Al₂Hf₆Rh in No. 189
functional: r2SCAN meta-GGA
average Bader volume per Hf atom: 18.2 Å³
average Bader volume per Rh atom: 24.4 Å³
average Bader volume per Al atom: 22.9 Å³